Calculated properties

Crystal; Symmetry; Case; Functional; Remark; Result
rhombohedral TiHfCN; R3m; uniaxial strain ε = +2.4% along [0001]; MACE-MPA-0 (machine-learned potential); -; "E(ε) − E(0) 7.628 meV per atom; uniaxial stress σ (positive in tension) 9.207 GPa"
tetragonal zirconia; P42/nmc; uniaxial strain ε = +0.75% along [110]; PET-OMAD-S (machine-learned potential); -; "E(ε) − E(0) 0.788 meV per atom; uniaxial stress σ (positive in tension) 3.029 GPa"
monoclinic zinc tungstate; P2/c; uniaxial strain ε = +0.75% along [100]; MACE-MPA-0 (machine-learned potential); -; "E(ε) − E(0) 0.270 meV per atom; uniaxial stress σ (positive in tension) 0.996 GPa"
Ge3Si; R-3m; +4.5% shear strain between [11-20] and [1-100]; GFN1-xTB (tight binding); -; "E(ε) − E(0) 5.741 meV per atom; τ_shear 1.637 GPa"
cubic aluminum nitride; F-43m; under biaxial strain of -1.6% in the (110) plane; PBE+D3; -; "E(ε) − E(0) 7.744 meV per atom; average in-plane stress (tensile positive) -7.517 GPa"
orthorhombic MgGeN2; Pna21; -1% biaxial strain in the (001) plane; PET-OMat-S+D3(BJ) (machine-learned potential); -; "E(ε) − E(0) 2.503 meV per atom; average in-plane stress (tensile positive) -3.473 GPa"
matlockite-type SrFBr; -; sheared by +1.8% between the [001] and [110] axes; MACE-MPA-0 (machine-learned potential); doubtful: it relaxed to a cell whose proportions differ from the given one's by over 8%; "E(ε) − E(0) 0.474 meV per atom; τ_shear 0.361 GPa"
molybdenum disulfide; -; 2D sheet, uniaxial strain εyy = +1.6%, y in-plane and ⊥ shortest lattice vector; DFT (LDA); -; "E(ε) − E(0) 2.800 meV per atom; uniaxial membrane stress (negative in compression) 2.052 N/m"
boron antimonide; -; 2D sheet, under an in-plane biaxial strain of -1%; DFT-PBE; -; "E(ε) − E(0) 4.839 meV per atom; mean in-plane 2D stress (positive = tensile) -1.313 N/m"
monoclinic ordered Hf0.5Ti0.5RuO4; P2/m; uniaxial strain ε = +1.2% along [100]; PET-OMAD-S (machine-learned potential); -; "E(ε) − E(0) 0.433 meV per atom; uniaxial stress σ (positive in tension) 1.287 GPa"
cubic ordered Al0.25Ga0.75P; P-43m; under biaxial strain of +1.5% in the (001) plane; GFN1-xTB (tight binding); -; "E(ε) − E(0) 3.151 meV per atom; average in-plane stress (tensile positive) 1.517 GPa"
rhombohedral Sc4Al3N7; R-3m; under biaxial strain of -4.5% in the (0001) plane; PET-MAD-S 1.6 (machine-learned potential); -; "E(ε) − E(0) 76.44 meV per atom; average in-plane stress (tensile positive) -29.88 GPa"
β-Si3N4; P63/m; +1% uniaxial strain along [0001], other dimensions held; DFT-PBE; -; "E(ε) − E(0) 1.624 meV per atom; uniaxial stress σ (positive in tension) 5.074 GPa"
trigonal ordered AlP0.5Sb0.5; P3m1; uniaxial strain ∥ [11-20]: -3%, transverse dimensions constant; CHGNet 0.3.0 (machine-learned potential); -; "E(ε) − E(0) 5.833 meV per atom; uniaxial stress σ (positive in tension) -2.445 GPa"
rocksalt yttrium nitride; Fm-3m; uniaxial strain ε = -1.5% along [110]; MACE-MPA-0 (machine-learned potential); -; "E(ε) − E(0) 3.145 meV per atom; uniaxial stress σ (positive in tension) -4.568 GPa"
rhombohedral In3Ga3AlSb7; R3m; uniaxial strain ε = -3% along [0001]; DFT-PBE; -; "E(ε) − E(0) 6.959 meV per atom; uniaxial stress σ (positive in tension) -2.214 GPa"
trigonal AuCu2; P-3m1; uniaxial strain ε = -3% along [0001]; PET-OMAD-S (machine-learned potential); -; "E(ε) − E(0) 6.397 meV per atom; uniaxial stress σ (positive in tension) -5.010 GPa"
rhombohedral ordered Mg0.5Zn0.5TiO3; R3; under biaxial strain of +0.5% in the (0001) plane; WC; doubtful: it includes the strain energy of another functional's geometry; E(ε) − E(0) 2.496 meV per atom
orthorhombic Si2GeO6; C222; under biaxial strain of -1.5% in the (100) plane; rigid-ion Morse (force field); -; "E(ε) − E(0) 3.978 meV per atom; average in-plane stress (tensile positive) -2.842 GPa"
dolomite-type Mg0.5Cd0.5CO3; R-3; sheared by +1.8% between the [1-100] and [0001] axes; DFT-PBE; -; "E(ε) − E(0) 0.400 meV per atom; τ_shear 0.665 GPa"
cubic tin disulfide; Fd-3m; uniaxial strain ε = -1% along [110]; PET-MAD-S 1.6 (machine-learned potential); -; "E(ε) − E(0) 0.604 meV per atom; uniaxial stress σ (positive in tension) -0.806 GPa"
tetragonal silica; I-4m2; under biaxial strain of -1.5% in the (100) plane; non-SCC DFTB (tight binding); -; "E(ε) − E(0) 3.291 meV per atom; average in-plane stress (tensile positive) -1.756 GPa"
anatase titanium dioxide; -; under biaxial strain of +1.5% in the (001) plane; DFT-PBE; -; "E(ε) − E(0) 4.301 meV per atom; average in-plane stress (tensile positive) 3.961 GPa"
antiperovskite Sc3InN; Pm-3m; under biaxial strain of +1% in the (001) plane; PET-OMat-S (machine-learned potential); -; "E(ε) − E(0) 2.503 meV per atom; average in-plane stress (tensile positive) 2.214 GPa"